* silicon, Se_Si-S_Si complex, charge +1, spin 1/2, about C3v symmetry, nucleus: Si with 1 S at 2.29 Å and 3 Si at 2.33 to 2.36 Å, with the most spin, mean of 3 alike: PBEsol on HSE06 geometries (remark: probably depends on the cell's size; sensitive to the k-mesh; the isotropic part lacks core polarization) isotropic ²⁹Si hyperfine parameter A_iso -12.5 MHz, axial component b of the ²⁹Si hyperfine tensor (A∥ = a + 2b) -4.93 MHz